Simulation summary

tetragonal CaMg5La4 (P4/mmm, No. 123) by DFT (PBEsol) (remark: without LO-TO splitting) -> highest Γ-point phonon frequency 205 cm^-1
orthorhombic cadmium telluride (CdTe) (Pmmn, No. 59), magnesium on the cadmium site (MgCd) (site 2 of 2), substituted fraction x = 1/12 by HSE06 hybrid DFT -> theoretical widest band gap in the vicinity of the Fermi level 1.638 eV, theoretical E_LUMO − E_HOMO 1.638 eV; vs experiment: undoped CdTe (zinc blende, F-43m): band gap 1.5 eV